C26H26Br2N2O3 (space group P-1, triclinic) / HISS+SOC / calculated direct band gap: 1.744 eV
InNbP2O8 (space group C2/m) / EV93 / calculated direct band gap: 2.271 eV